Computed values

crystal & symmetry & case & functional & result \\
\hline
MoCo₂Ir & No. 63 & 193Ir Mössbauer spectrum & r2SCAN & isomer shift at Ir nuclei with respect to a metallic Ir absorber 1.39 mm/s \\
Mg₄IrAg & No. 12 & 193Ir Mössbauer spectrum & r2SCAN & isomer shift at Ir nuclei with respect to a metallic Ir absorber -0.06 mm/s \\
RhIrPd & No. 59 & 193Ir Mössbauer spectrum & r2SCAN & isomer shift at Ir nuclei with respect to a metallic Ir absorber 0.39 mm/s \\
LiIrPt₂ & No. 65 & 193Ir Mössbauer spectrum & r2SCAN & isomer shift at Ir nuclei with respect to a metallic Ir absorber 0.14 mm/s \\
Gd₅Ir₂ & No. 15 & 193Ir Mössbauer spectrum & r2SCAN & isomer shift at Ir nuclei with respect to a metallic Ir absorber 2.80 mm/s \\
RhIr₂Zn₃Ga₃ & No. 189 & 193Ir Mössbauer spectrum & r2SCAN & isomer shift at Ir nuclei with respect to a metallic Ir absorber -0.29 mm/s \\
Fe₁₄RhIr & No. 123 & 193Ir Mössbauer spectrum & r2SCAN & isomer shift at Ir nuclei with respect to a metallic Ir absorber 0.91 mm/s \\
V₂Rh₆Ir & No. 12 & 193Ir Mössbauer spectrum & r2SCAN & isomer shift at Ir nuclei with respect to a metallic Ir absorber 1.31 mm/s \\
Ce4IrBr5 & C2/m & 193Ir Mössbauer spectrum & r2SCAN & isomer shift at Ir nuclei with respect to a metallic Ir absorber 3.72 mm/s \\
ZrTiCoIr & No. 216 & 193Ir Mössbauer spectrum & r2SCAN & isomer shift at Ir nuclei with respect to a metallic Ir absorber 2.15 mm/s; Mössbauer quadrupole splitting of iridium 0.00 mm/s \\
Mg₃IrCu₂ & No. 164 & 193Ir Mössbauer spectrum & r2SCAN & isomer shift at Ir nuclei with respect to a metallic Ir absorber 0.56 mm/s \\
La₂Rh₃IrSi₄ & No. 115 & 193Ir Mössbauer spectrum & r2SCAN & isomer shift at Ir nuclei with respect to a metallic Ir absorber 0.19 mm/s \\
LaGd2Mg3Ir2Pt & Amm2 & 193Ir Mössbauer spectrum & r2SCAN & isomer shift at Ir nuclei with respect to a metallic Ir absorber 2.29 mm/s \\
Sr₆IrZn₂ & No. 14 & 193Ir Mössbauer spectrum & r2SCAN & isomer shift at Ir nuclei with respect to a metallic Ir absorber 3.20 mm/s \\
Y3Ir2Ga2 & Pbcm & 193Ir Mössbauer spectrum & r2SCAN & isomer shift at Ir nuclei with respect to a metallic Ir absorber 1.23 mm/s \\
Y2IrGeSi & C2/m & 193Ir Mössbauer spectrum & r2SCAN & isomer shift at Ir nuclei with respect to a metallic Ir absorber -0.03 mm/s \\